1. Cl4 Zr1 [P2/c]: LDA energy of formation -2.07 eV/atom; vs measured: formation enthalpy = -982 kJ/mol (298 K)
2. Cd4S3Se [P3m1], Cu substituting for Cd (site 4 of 4), 1 in 16: PBEsol lattice constant a 4.117 Å, lattice constant c 13.54 Å, mean distance from the doped site to its 4 nearest neighbours 2.323 Å, change in volume per atom -2.257 %
3. Mo1 Nb1 S8 W2 [Pmm2]: PBE density of states within about 0.4 eV of the Fermi level 0.239 states/eV per atom
4. Ag1 O2 Y1 [P63/mmc], magnesium substituting for silver, (0001) biaxial strain ε∥ = +1.2% (ordered-cell indexing), 1 of 8 sublattice sites: PBE substitution energy -1.30 eV
5. Ge1 S1 [R3m], neutral sulfur vacancy, 32-site supercell: PBEsol mean outward shift of the defect site's first shell of neighbours -0.152 Å, largest shift of a host atom 0.446 Å
6. hcp Cd, (0001) facet, 10.6 Å thick film: RPBE (remark: doubtful) density of states within about 0.2 eV of the Fermi level 0.322 states/eV per atom
7. Bi1 Sb1 Te3 [R3m], sheet, 1 ML: LDA theoretical band gap 0.75 eV
8. Br2 Cs2 I4 Sn1 [Imm2], (110) facet, 13.2 Å thick film: PBEsol surface energy 0.06 J/m2